| Formula | System | Theory | Remark | Result |
|---|---|---|---|---|
| low-density amorphous InGaZnO4 (5.24 g/cm³) | In atom (neighbours O at 2.07, 2.11, 2.22, 2.22 and 2.29 Å; nearest metal Ga at 2.79 Å; 5.17 Å from the defect) at an O vacancy (charge +1; the missing O was bonded to 1 In, 1 Ga and 1 Zn; nearest metals Ga at 1.6 Å, Zn at 2.4 Å, In at 3.3 Å, Zn at 3.3 Å and Zn at 3.4 Å) | HSE06 on r2SCAN geometries | not checked against measurements; a learned potential made the glass; this method's Ga and In couplings were 30 to 70% too small in two measured radicals; the isotropic part lacks core polarization; this form is never the stable one in HSE06 | isotropic ¹¹⁵In hyperfine coupling 50.3 MHz; principal ¹¹⁵In hyperfine value (smallest in size) 49.6 MHz; principal ¹¹⁵In hyperfine value (middle in size) 49.7 MHz; principal ¹¹⁵In hyperfine value (largest in size) 51.7 MHz |
| O2 adsorbed on α-quartz SiO2(0001) with 9.7 geminal silanols per nm² | coverage 0.70 per nm², intact | HSE06-D3//r2SCAN+rVV10 | the same calculation in r2SCAN+rVV10 missed its lab check | adsorption energy (negative if bound) -0.09 eV |